DFT results

When the reaction OH* + OctSH → C8H17S* + H2O (OctSH = 1-octanethiol) on amorphous SiO2 with a methylated surface, used as a model of SiOCH, having 2.8 Si-CH3 and 1.4 OH per square nanometer (surface cell area 2.90 nm²) is calculated with r2SCAN+rVV10 (remark: one patch of a glass that a learned potential made; the slab may have a lower form), the transition-state Bader charge of the reacting Si atom is 3.27 e, the transition-state Bader charge of the reacting O atom is -1.34 e, the transition-state Bader charge of the reacting S atom is -0.61 e and the transition-state Bader charge of the reacting H atom is 0.53 e.

We ran r2SCAN+rVV10 on the reaction N-SiCl3* + H → N-SiCl2* + HCl (ligand's removal by a hydrogen atom; following N-H* + SiCl4 → N-SiCl3* + HCl; the grafted Si is bonded to one NH of the surface) on β-Si3N4 (0001) surface with NH2 and NH densities of 6.0 and 6.0 nm⁻², respectively (1.50 nm² supercell) and found that its transition-state Bader charge of the reacting Si atom is 2.66 e, its transition-state Bader charge of the reacting Cl atom is -0.48 e and its transition-state Bader charge of the reacting H atom is 0.10 e.